{"formula": "amorphous InGaZnO4 (cooled at 3 K/ps)", "case": "Zn atom (bonded to 5 O at 1.94 to 2.39 Å), defect-free, quenched sample 1", "xc": "LAK on r2SCAN geometries", "remark": "such values missed their lab check; a learned potential made the glass", "⁶⁷Zn quadrupolar coupling constant C_Q [MHz]": -19.4}
{"formula": "a-InGaZnO (In:Ga:Zn = 1:1:4)", "case": "Zn atom (bonded to 4 O; 3.93 Å from the defect) at an O vacancy holding one H (charge -1; as H on metal; the missing O was bonded to 4 Zn; nearest metals Zn at 1.5 Å, Zn at 1.7 Å, In at 2.1 Å, Zn at 2.7 Å and Zn at 3.3 Å)", "xc": "DFT (r2SCAN)", "remark": "such values missed their lab check; a learned potential made the glass; it may ionize in a larger cell; metals trap two of the electrons, and in HSE06 such forms are almost never as stable as charge +1", "⁶⁷Zn quadrupolar coupling constant C_Q [MHz]": 16.7, "EFG tensor asymmetry": 0.48}
{"formula": "a-InGaZnO (In:Ga:Zn = 1:1:2)", "case": "Zn atom (bonded to 4 O; 2.83 Å from the defect) at interstitial H (charge +1; as a hydroxyl; nearest metals Ga at 2.4 Å, Zn at 2.6 Å, Zn at 2.8 Å, Ga at 2.8 Å and In at 3.0 Å)", "xc": "HSE06 on r2SCAN geometries", "remark": "such values missed their lab check; a learned potential made the glass", "⁶⁷Zn quadrupolar coupling constant C_Q [MHz]": 20.0}